1. MnPt5Au2 in I4/mmm: r2SCAN bulk modulus 212 GPa
2. triclinic C4Ca2FeMgO12 in P-1, No. 2: r2SCAN+U field gradient Vzz (Mg) -0.189 ×10²¹ V/m², field gradient's asymmetry (Mg) 0.12, quadrupole coupling size (Mg) 0.908 MHz, highest NQR line (Mg) 0.272 MHz, field gradient Vzz (Fe) 20.1 ×10²¹ V/m², field gradient's asymmetry (Fe) 0.06
3. monoclinic GaO8RbSe2 in C2/m, No. 12: r2SCAN mean electron effective mass 0.58 m_e
4. cubic Fe2SiTi in Fm-3m, No. 225: r2SCAN electrons per atom (filled shells, Fe 3d) 7.1, band centre from the valence band top (filled shells, Fe 3d) -1.82 eV, electrons per atom (filled shells, Ti 3d) 3.0, band centre from the valence band top (filled shells, Ti 3d) -2.60 eV, electrons per atom (filled shells, Si 3p) 3.1, band centre from the valence band top (filled shells, Si 3p) -4.41 eV
5. monoclinic NbNiPdTe3 in P21/m, No. 11: r2SCAN+rVV10 formation energy -0.43 eV/atom
6. NaCoZnH6 in P312: HSE06 computed least direct gap 4.00 eV, computed band gap with spin-orbit coupling 2.96 eV
7. orthorhombic Au6Pd5Rh in Immm, No. 71: r2SCAN net magnetic moment 0.13 μB/atom
8. tetragonal AsCd4ITe2 in I-42m, No. 121: r2SCAN+rVV10 bulk over shear modulus 3.33, longitudinal sound speed 3.14 km/s, transverse sound speed 1.45 km/s, mean sound speed 1.64 km/s, Debye temperature 151 K, minimum lattice thermal conductivity 0.32 W/(m K)
9. ScPd8Sb2 in Immm: r2SCAN electrons per atom (filled shells, Sc 3d) 1.7, band centre from the Fermi level (filled shells, Sc 3d) -2.82 eV, electrons per atom (filled shells, Pd 4d) 9.4, band centre from the Fermi level (filled shells, Pd 4d) -3.14 eV, electrons per atom (filled shells, Sb 5s) 1.5, band centre from the Fermi level (filled shells, Sb 5s) -10.38 eV
10. monoclinic MnNa2O4Y in C2/c, No. 15: HSE06 computed band gap 3.84 eV
11. monoclinic Ge9Li4O20 in C2, No. 5: r2SCAN hole mass (along b) 4.0 m_e, hole mass (at 4° from a) 14 m_e, hole mass (at 4° from the normal to the ab plane) 24 m_e
12. Mg2MnIn3S8 in C2/m: HSE06 computed band gap 0.54 eV
13. triclinic Au2Rb2S4Sn in P-1, No. 2: r2SCAN+rVV10 field gradient Vzz (Sn) -4.39 ×10²¹ V/m², field gradient's asymmetry (Sn) 0.73
14. monoclinic Ba2H8O8Sn in P21/c, No. 14: r2SCAN electron mass (at 6° from a) 0.45 m_e, electron mass (along b) 0.46 m_e, electron mass (at 6° from the normal to the ab plane) 0.49 m_e
15. monoclinic C3N2Zr8 in C2/m, No. 12: r2SCAN colour CIELAB (L*) 75, colour CIELAB (a*) 1, colour CIELAB (b*) 9, colour CIELAB (C*) 9
16. orthorhombic GaHSe2 in Pna21, No. 33: r2SCAN+SOC valence spin splitting 0.00 meV, valence spin splitting coefficient α 0.05 eV Å, conduction spin splitting 0.00 meV, conduction spin splitting coefficient α 0.13 eV Å
17. Ti6IrSn2 in P-62m: r2SCAN largest spin moment within a sphere 0.96 μB
18. triclinic C8H16CoO12 in P-1, No. 2: r2SCAN+U+rVV10 formation energy -0.88 eV/atom
19. TbIG (Fe5O12Tb3): r2SCAN+U other spins edge below the valence band top 0.12 eV, other spins edge above the conduction band bottom 0.64 eV
20. orthorhombic ErMnSi in Pnma, No. 62: r2SCAN largest spin moment within a sphere without 4f moments 3.56 μB, best other order less best altermagnet -24 meV per magnetic atom
21. tetragonal As4CrLa2Ni3 in P-4m2, No. 115: r2SCAN resistivity times mean free path along worst axis 48.1 ×10⁻¹⁶ Ω m², spin polarisation of current 16 %
22. monoclinic Mn(SCN)2·4H2O in P21/c, No. 14: r2SCAN+rVV10 shifted to the HSE06 gap refractive index at 589 nm (at 5° from c) 1.53, refractive index at 589 nm (nearly perpendicular to the bc plane) 1.70, refractive index at 589 nm (along b) 1.82
23. Fr2KVF6 in R-3m: HSE06 computed least direct gap 3.71 eV, computed band gap with spin-orbit coupling 3.69 eV
24. trigonal CdHfO6Te in P-31c, No. 163: r2SCAN electrons per atom (filled shells, Cd 4d) 9.9, band centre from the valence band top (filled shells, Cd 4d) -5.87 eV, electrons per atom (filled shells, Hf 5d) 1.6, band centre from the valence band top (filled shells, Hf 5d) -3.03 eV, electrons per atom (filled shells, Te 5s) 0.7, band centre from the valence band top (filled shells, Te 5s) -9.05 eV
25. tetragonal CaGa4Ti2 in I4/mmm, No. 139: r2SCAN elastic constant (C11) 159 GPa, elastic constant (C12) 59.9 GPa, elastic constant (C13) 60.5 GPa, elastic constant (C33) 123 GPa, elastic constant (C44) 50.6 GPa, elastic constant (C66) 83.3 GPa
26. RbBi4S6 in Cmcm: r2SCAN+rVV10 band centre from the Fermi level (filled shells, S 3p) -3.62 eV
27. cubic CoZn7 in Fm-3m, No. 225: r2SCAN colour CIELAB (L*) 86, colour CIELAB (a*) -2, colour CIELAB (b*) 3, colour CIELAB (C*) 4
28. cubic Ba2GaNpO6 in Fm-3m, No. 225: r2SCAN volume 14.3 Å³/atom
29. Ba3CdPtO6 in R-3c: r2SCAN mean electron effective mass 3.10 m_e
30. orthorhombic SrCl2·H2O in Pnma, No. 62: r2SCAN nearest neighbours (O–H) 0.97 Å, nearest neighbours (H–Cl) 2.34 Å, nearest neighbours (Sr–O) 2.64 Å
31. orthorhombic AgAu3Ba2 in Fmmm, No. 69: r2SCAN mean Bader charge (Ba) 1.35 e, mean Bader charge (Ag) -0.37 e, mean Bader charge (Au) -0.78 e
32. monoclinic AgCl6Re in C2/m, No. 12: r2SCAN+rVV10 hole density of states mass 4.8 m_e, effective density of valence states at 300 K 2.6e+20 per cm³, distance to the next valence band of its spin 0.01 eV